First-principles data

## amorphous SiO2 surface with 4.1 OH groups per nm², band of the O-H stretch of hydrogen-bonded OH bonded to Si (the highest in wavenumber of 3 such; one mode per cell) at the reacting site before the step O-H* + (O)2Hf(NEtMe)2* → (O)3Hf(NEtMe)* + HNEtMe (earlier: Hf(NEtMe)4 binds at O-H and loses NEtMe as HNEtMe, then the grafted group loses NEtMe as HNEtMe to another O-H), 1.5 nm² supercell
r2SCAN+rVV10 results
remark: such values missed their lab check in r2SCAN+rVV10; one small patch, and a learned potential made the glass; rough for a hydrogen-bonded group
Morse estimate of the anharmonic vibrational wave number: 3424 cm⁻¹